At the r2SCAN meta-GGA level, AgCuPt (P3m1) shows a Pt–Cu nearest-neighbor distance of 2.63 angstrom and a Cu–Ag nearest-neighbor distance of 2.69 angstrom.